Compound; Symmetry; Functional; Remark; Result
YbCoGa5; P4/mmm; r²SCAN; -; "zz component of the Co electric-field-gradient tensor in its principal axis system -1.11 ×10²¹ V/m²; (Vxx − Vyy)/Vzz at the Co site 0.00; size of the Co NMR quadrupolar coupling CQ 11.3 MHz; highest zero-field quadrupole resonance frequency of the Co nuclei 2.42 MHz"
ScCo2SiB; I4mm; r²SCAN; -; "size of the B NMR quadrupolar coupling CQ 0.465 MHz; highest zero-field quadrupole resonance frequency of the B nuclei 0.233 MHz"
Ca2InSbO6; C2/m; r2SCAN shifted to the HSE06 gap; -; "direct optical absorption onset E_onset at 1 μm⁻¹ 4.19 eV; calculated excess of the optical onset over the energy gap 0.33 eV; direct optical absorption onset E_onset at 10 μm⁻¹ 4.89 eV; α_dir(589 nm) 0.00 per μm; ideal solar cell efficiency for a 0.5 μm thick absorber with direct absorption only 0.0 %"
MoTeSe; P63mc; r2SCAN+rVV10; -; "pressure derivative of the band gap -77.6 meV/GPa; calculated V(dE_g/dV) 2.94 eV; calculated V(∂Eg^dir/∂V) -0.87 eV; bulk modulus under hydrostatic loading 37.9 GPa"
Ta3PdCu; I4mm; r²SCAN; -; mean ε2 over 800–2500 nm (interband only, no Drude term) 34
Bi3SbTe6; R-3m; r2SCAN+rVV10; -; "average QTAIM atomic volume of Bi 27.1 Å³; average QTAIM atomic volume of Sb 26.1 Å³; average QTAIM atomic volume of Te 39.6 Å³"
Ca2BiF2; I4/mmm; r²SCAN; metallic, and in good metals electrons carry most of the heat; "ratio of bulk to shear moduli (K/G) 2.06; speed of sound (longitudinal) 4.12 km/s; transverse sound velocity 2.24 km/s; average sound velocity 2.49 km/s; θ_Debye 272 K; minimum lattice thermal conductivity 0.64 W m-1 K-1"
RbPdAsS4; I4/mcm; r2SCAN+rVV10; -; "E_hull 29 meV/atom; cohesive energy (E_coh) 3.52 eV atom⁻¹; density 3.23 g/cm3"